Relaxed structures from a DFT study of the reaction RhCl(PF3)2* → Rh(PF3)2* + Cl* on Rh(211) precovered with 7.9 CH3 per nm²

They can include metastable forms and reference structures, such as a clean host or a free molecule. Learned potentials proposed many of the starting structures, and made any amorphous part.

A slab (C14H42Rh120), relaxed in rev-vdW-DF2 with the first 60 atoms held:
176
Lattice="13.4753 0 0 -2.6951 13.2031 0 0 0 25" pbc="T T F"
Rh 6.738 0 6
Rh -0.27 1.32 6
Rh 6.199 2.641 6
Rh -0.808 3.961 6
Rh 5.66 5.281 6
Rh -1.347 6.601 6
Rh 5.121 7.922 6
Rh -1.887 9.242 6
Rh 4.582 10.562 6
Rh -2.426 11.883 6
Rh 2.156 0.44 6.778
Rh 8.624 1.76 6.778
Rh 1.617 3.081 6.778
Rh 8.085 4.401 6.778
Rh 1.078 5.721 6.778
Rh 7.546 7.042 6.778
Rh 0.539 8.362 6.778
Rh 7.007 9.682 6.778
Rh 0 11.002 6.778
Rh 6.468 12.323 6.778
Rh 11.05 0.88 7.556
Rh 4.043 2.2 7.556
Rh 10.511 3.521 7.556
Rh 3.504 4.841 7.556
Rh 9.972 6.161 7.556
Rh 2.965 7.482 7.556
Rh 9.433 8.802 7.556
Rh 2.426 10.122 7.556
Rh 8.894 11.443 7.556
Rh 1.887 12.763 7.556
Rh 0 0 8.334
Rh 6.468 1.32 8.334
Rh -0.539 2.641 8.334
Rh 5.929 3.961 8.334
Rh -1.078 5.281 8.334
Rh 5.39 6.601 8.334
Rh -1.617 7.922 8.334
Rh 4.851 9.242 8.334
Rh -2.156 10.562 8.334
Rh 4.312 11.883 8.334
Rh 8.894 0.44 9.112
Rh 1.887 1.76 9.112
Rh 8.355 3.081 9.112
Rh 1.347 4.401 9.112
Rh 7.816 5.721 9.112
Rh 0.808 7.042 9.112
Rh 7.277 8.362 9.112
Rh 0.27 9.682 9.112
Rh 6.738 11.002 9.112
Rh -0.269 12.323 9.112
Rh 4.312 0.88 9.89
Rh 10.78 2.2 9.89
Rh 3.773 3.521 9.89
Rh 10.241 4.841 9.89
Rh 3.234 6.161 9.89
Rh 9.702 7.482 9.89
Rh 2.695 8.802 9.89
Rh 9.163 10.122 9.89
Rh 2.156 11.443 9.89
Rh 8.624 12.763 9.89
Rh 5.642 5.282 10.641
Rh 12.113 6.595 10.649
Rh 5.107 7.928 10.646
Rh 11.581 9.239 10.64
Rh 4.58 10.561 10.649
Rh 11.04 11.875 10.645
Rh 13.191 1.32 10.66
Rh 6.178 2.632 10.652
Rh 12.648 3.951 10.66
Rh 4.027 13.192 10.653
Rh 2.136 0.433 11.4
Rh 8.603 1.742 11.416
Rh 1.603 3.084 11.415
Rh 8.068 4.392 11.391
Rh 1.059 5.717 11.414
Rh 7.522 7.048 11.413
Rh 0.513 8.354 11.413
Rh 6.981 9.677 11.442
Rh -0.026 10.984 11.422
Rh 6.451 12.313 11.45
Rh 11.069 0.876 12.224
Rh 4.056 2.2 12.189
Rh 10.522 3.516 12.236
Rh 3.487 4.859 12.204
Rh 9.982 6.159 12.199
Rh 2.958 7.501 12.182
Rh 9.428 8.792 12.192
Rh 2.412 10.105 12.202
Rh 8.903 11.436 12.188
Rh 1.884 12.729 12.2
Rh 6.43 1.307 13.015
Rh 12.93 2.643 13.035
Rh 5.909 3.958 13.01
Rh -1.07 5.263 12.985
Rh 5.387 6.601 12.972
Rh -1.615 7.923 12.989
Rh 4.829 9.239 13.009
Rh 11.308 10.554 13.019
Rh 4.316 11.871 12.992
Rh -2.687 13.196 13.003
Rh 8.862 0.403 13.733
Rh 1.889 1.759 13.692
Rh 8.316 3.096 13.654
Rh 7.776 5.706 13.655
Rh 0.791 7.04 13.681
Rh -0.293 12.319 13.682
Rh 1.315 4.397 13.838
Rh 7.234 8.31 13.804
Rh 0.216 9.657 13.812
Rh 6.726 10.976 13.826
Rh 3.76 3.531 14.441
Rh 3.224 6.171 14.408
Rh 9.717 7.441 14.447
Rh 2.159 11.436 14.42
Rh 4.205 0.826 14.496
Rh 9.111 10.041 14.482
Rh 8.705 12.693 14.46
Rh 10.653 2.149 14.556
Rh 10.05 4.801 14.605
Rh 2.686 8.803 14.597
H 8.288 0.633 15.564
H 11.978 7.169 15.672
C 6.59 7.641 15.685
H 11.458 5.515 15.813
H 6.689 6.551 15.825
C 11.06 6.579 15.825
H 5.529 7.909 15.767
H -1.518 9.494 15.796
C -0.435 9.651 15.791
C 6.152 11.056 15.835
C 9.237 1.2 15.873
C 0.951 4.35 15.89
H 5.223 11.633 15.916
H 13.327 0.418 16.008
H -0.101 4.623 16.032
H 10.8 11.84 15.978
C 10.086 12.67 16.01
H 12.77 2.355 16.06
C 4.832 3.822 16.183
H 7.951 4.039 16.211
H 5.295 4.816 16.226
H 5.996 10.027 16.177
C 2.758 10.234 16.205
H 2.621 11.386 16.225
C 11.715 2.471 16.323
H 5.601 3.043 16.277
H 1.133 3.33 16.259
H 3.254 6.345 16.28
C 2.928 7.451 16.253
H 0.07 8.832 16.324
H -0.19 10.616 16.261
H 8.825 2.063 16.412
C 8.88 4.612 16.35
H 1.591 5.052 16.439
H 7.189 8.162 16.442
H 6.939 11.532 16.437
C 3.944 0.629 16.541
C 9.329 9.547 16.484
H 9.766 0.533 16.565
H 3.782 10.127 16.586
H 11.534 3.487 16.693
H 8.623 5.612 16.723
H 9.229 8.478 16.732
H 10.622 6.746 16.821
H 1.953 7.455 16.764
H 0.795 12.871 16.82
H 3.293 1.45 16.872
H 3.695 7.917 16.887
H 2.019 9.874 16.932
H 10.291 9.919 16.861
H 9.436 12.589 16.9
H 4.944 0.727 16.996
H 4.067 3.712 16.972
H 8.495 10.093 16.953
H 11.423 1.742 17.088
H 9.529 4.097 17.074
